compound & space group & case & method & remark & substitutional energy [eV] \\
\hline
hexagonal BaSi$_{2}$ & P6/mmm, #191 & iron-for-silicon substitution, substituted fraction x = 1/24 & PET-OMat-S (machine-learned potential) & - & 0.2 \\
C54 RuAl$_{2}$ & - & bismuth-for-aluminum substitution, substituted fraction x = 1/16 & r²SCAN+SOC & - & 4.5 \\
rhombohedral InBiO$_{2}$ & R$\bar{3}$m, #166 & lead-for-indium substitution, substituted fraction x = 1/7 & DFT-LDA & doubtful & 1.7 \\
C15 YbIr$_{2}$ & - & lutetium-for-ytterbium substitution, substituted fraction x = 1/8 & GGA-PBEsol & - & -0.7 \\
tetragonal LaGa$_{6}$Al & P4/mmm, #123 & tin-for-gallium substitution (next to 2 Al and 3 Ga), substituted fraction x = 1/24 & HSE06 hybrid DFT & - & 0.6 \\
cubic VMnCoSi & F$\bar{4}$3m, #216 & niobium-for-vanadium substitution, substituted fraction x = 1/8 & PET-OMat-S (machine-learned potential) & - & 0.7 \\
WPt3 & P63/mmc & Nb substituting for W, 1 in 6 & MS1 & doubtful: it includes the strain energy of another functional's geometry & -2.0 \\
Ru₂Cl₅I & Amm2, No. 38 & manganese dopant on a ruthenium site, site fraction 1/8 & r²SCAN+rVV10 & - & -2.2 \\
tetragonal Li$_{8}$N$_{2}$Te & I4$_{1}$md, #109 & selenium-for-nitrogen substitution, substituted fraction x = 1/8 & r2SCAN meta-GGA & - & 0.0 \\
rhombohedral Hf$_{2}$MoFe$_{3}$ & R$\bar{3}$m, #166 & chromium-for-molybdenum substitution, substituted fraction x = 1/4 & GGA-PBEsol & not the ground state & -0.1 \\
tetragonal CuMn$_{2}$S$_{4}$ & I4$_{1}$/amd, #141 & zinc-for-manganese substitution, substituted fraction x = 1/8 & MACE-MPA-0 (machine-learned potential) & - & 0.7 \\
cubic Ba$_{4}$O$_{3}$ & P$\bar{4}$3m, #215 & calcium-for-barium substitution, substituted fraction x = 1/16 & DFT-LDA & doubtful: it includes the strain energy of another functional's geometry & -0.4 \\